Crystal & Symmetry & Functional & Lowest optical phonon at the zone centre (negative if imaginary) [cm⁻¹] & Mean electronic relative permittivity & Long-wavelength refractive index (mean over directions) \\
\hline
Ba5SSe4 & Immm & r2SCAN meta-GGA & 51.43 & 4.682 & 2.164 \\